DFT results

## *C₂H₅ + *O → *C₂H₄ + *OH on W(110)
r²SCAN+rVV10//rev-vdW-DF2 results
remark: not checked against measurements
energy change of the surface reaction, each species adsorbed on its own: 0.62 eV

## reaction Mo(C2H5)Cp2Cl* → MoCp2Cl* + C2H5* on Mo(110)
optB88-vdW//rev-vdW-DF2 results
remark: this method puts whole depositions too far uphill
energy change of the surface reaction, each species adsorbed on its own: -0.52 eV

## *CHCHCHCHCH → *CHCHCHCHC + *H over Rh(111)
r²SCAN+rVV10//rev-vdW-DF2 results
remark: not checked against measurements; the slab's lower magnetic state isn't used
energy change of the surface reaction, each species adsorbed on its own: -0.31 eV

## a-SiO₂ (4.1 OH/nm²), reaction O-H* + MoCl5 → O-MoCl4* + HCl at a full inhibitor layer of 2,2,6,6-tetramethyl-3,5-heptanedione (enol) (bound by Hthd + OH* → C11H19O2* + H2O; 1.4 per nm²), less one molecule per cell,, 1.45 nm² cell
optB88-vdW//r²SCAN+rVV10 results
remark: not checked against measurements; one patch of a glass that a learned potential made; the slab has a lower form
reaction energy from the separated reactants to the separated products: -0.33 eV

## *CH₃CO → *CH₃C + *O over Ir(211)
RPBE//rev-vdW-DF2 results
remark: not checked against measurements
energy change of the surface reaction, each species adsorbed on its own: -0.18 eV

## dissociation of adsorbed Ti(NH₂)I into adsorbed Ti(NH₂) and I on the N/Ti-terminated TiN(100) surface
r²SCAN+rVV10//rev-vdW-DF2 results
remark: this method puts whole depositions too far uphill
energy change of the surface reaction, each species adsorbed on its own: 1.31 eV

## acac(ads) + CH₃CH₂OH(ads) → Hacac(ads) + CH₃CH₂O(ads) on Ru(0001), Hacac: acetylacetone (enol), acac: acetylacetonate
rev-vdW-DF2 results
remark: not checked against measurements
energy change of the surface reaction, each species adsorbed on its own: -0.16 eV

## a-Al₂O₃ (7.2 OH/nm²), reaction Hf(MeCp)2Me(OMe) → Hf(MeCp)2(OMe)* + Me* (Hf(MeCp)2Me(OMe) = methoxo(methyl)bis(methylcyclopentadienyl)hafnium), 2.22 nm² cell
optB88-vdW//r²SCAN+rVV10 results
remark: not checked against measurements; one patch of a glass that a learned potential made; other bonds change too; the slab has a lower form
final-state energy with products adsorbed, relative to reactants at infinite separation: -0.80 eV

## the reaction SiHBr* → SiH* + Br* on Si-terminated Mo3Si(110)
RPBE//rev-vdW-DF2 results
remark: not checked against measurements
energy change of the surface reaction, each species adsorbed on its own: 0.10 eV

## otherwise hydrogen-terminated Si(001) 2x1 surface, reaction GaCl3(g) → GaCl2* + Cl* (dissociative adsorption) at the two atoms of one dimer (bare Ge and bare Ge), 2.36 nm² cell
rev-vdW-DF2//r²SCAN+rVV10 results
remark: not checked against measurements
E(product, best site found) − E(separated reactants): -1.95 eV

## the reaction TaCp(CO)3* → Ta(CO)3* + (Cp)* on Al-terminated Al3Ta(110)
r²SCAN+rVV10//rev-vdW-DF2 results
remark: this method puts whole depositions too far uphill
energy change of the surface reaction, each species adsorbed on its own: 0.32 eV

## amorphous HfO2 with 6.7 OH per nm², reaction Ru(tmm)(CO)3 → Ru(tmm)(CO)2* + CO (Ru(tmm)(CO)3 = tricarbonyl(trimethylenemethane)ruthenium) at a full inhibitor layer of butylphosphonic acid (bound by BuPO3H2 + OH* → PC4H10O3* + H2O; 3.3 per nm²), 1.19 nm² cell
optB88-vdW//r²SCAN+rVV10 results
remark: not checked against measurements; one patch of a glass that a learned potential made
final-state energy with products adsorbed, relative to reactants at infinite separation: 2.36 eV

## β-Si3N4(0001) with 6.0 NH2 and 6.0 NH per nm², reaction N-SiH3* + H → N-SiH2* + H2 (hydrogen abstraction by a radical; following N-H* + SiH3(NiPr2) → N-SiH3* + HNiPr2; the grafted Si is bonded to one NH of the surface), 1.50 nm² cell
r²SCAN+rVV10 results
remark: not checked against measurements
reaction energy from separated reactants to separated products: -0.75 eV
product-complex energy relative to the separated reactants (products adsorbed, not yet desorbed): -0.80 eV
product desorption energy: 0.05 eV

## CH₃NCH(a) → CH₃N(a) + CH(a), θ-CuAl₂(001), Al termination
rev-vdW-DF2 results
remark: not checked against measurements
energy change of the surface reaction, each species adsorbed on its own: -1.17 eV

## bare C54 TiSi₂(001) surface, reaction HfCl4 → HfCl3* + Cl* at a full inhibitor layer of aniline (bound by aniline → C6H6N* + H*; 4.5 per nm²), less one molecule per cell,, 1.57 nm² cell
rev-vdW-DF2//r²SCAN+rVV10 results
remark: not checked against measurements; the inhibitors move aside, over an unknown barrier; the slab has a lower form
final-state energy with products adsorbed, relative to reactants at infinite separation: -0.44 eV

## H/Si(100)-(2×1) at one H per dimer atom, reaction Si-H* + BCl3 → Si-Cl* + BHCl2, 1.18 nm² cell
r²SCAN+rVV10 results
remark: not checked against measurements
final-state energy with products adsorbed, relative to reactants at infinite separation: -0.30 eV
reaction energy from the separated reactants to the separated products: -0.21 eV
by-product desorption energy: 0.09 eV